DFT results

formula, symmetry, functional, result
Y3ZnAl3Sn2, P-62m, DFT-r2SCAN, interband ε2 (3 eV) 19; interband ε2 (5 eV) 5.8
Au6ZnGa, P-1, DFT-r2SCAN, absorption of a small sphere in water (400 to 700 nm) 17 μm²/μm³; absorption of a small sphere in water (700 to 1350 nm) 2.3 μm²/μm³
BiAl2SbO8, Cmmm, DFT-r2SCAN, bulk modulus 211 GPa
AgGeF6, P-1, DFT-r2SCAN, distance to the next valence band of its spin 0.21 eV
Ba3Ni2Ga9, Immm, DFT-r2SCAN, wavelength (dip in reflectance) 400 nm; reflectance (dip in reflectance) 48 %
La5ScSe6, C2/m, r²SCAN+rVV10, formation energy -2.17 eV per atom
Sc7Pd2Te2, Imm2, DFT-r2SCAN, field gradient Vzz (Pd) 12.3 ×10²¹ V/m²; field gradient's asymmetry (Pd) 0.47; quadrupole coupling size (Pd) 196 MHz; highest NQR line (Pd) 56.6 MHz
Y4InAlO, Cmcm, DFT-r2SCAN, bulk modulus 70 GPa
Ac2(CN2)S2, C2/m, r²SCAN shifted to the HSE06 gap, onset of direct absorption at 1 per μm 4.40 eV; calculated onset above band gap 0.32 eV; onset of direct absorption at 10 per μm 4.80 eV; direct absorption at 589 nm 0.00 per μm; efficiency of an ideal solar cell 0.5 μm thick by direct absorption 0.0 %
MnRu5Al6, Cmmm, DFT-r2SCAN, volume 13.4 Å³ per atom
Li2PbSnBr6, R3, r²SCAN+rVV10, calculated band gap 3.40 eV
RbKPoSe4, Cm, r²SCAN+rVV10, volume 31.4 Å³ per atom
ScCu2Zn5, Immm, DFT-r2SCAN, mean Bader basin volume (Sc) 11.7 Å³; mean Bader basin volume (Cu) 15.3 Å³; mean Bader basin volume (Zn) 14.9 Å³
Ca2Mg(NO3)6·12H2O, R-3, DFT-HSE06, calculated band gap 5.83 eV
Mn3Sn, Pmmn, DFT-r2SCAN, states at the Fermi level 0.70 per eV per atom
TaCu2Zn, P4/mmm, DFT-r2SCAN, permittivity at 633 nm (ε1) -6.3; permittivity at 633 nm (ε2) 7.1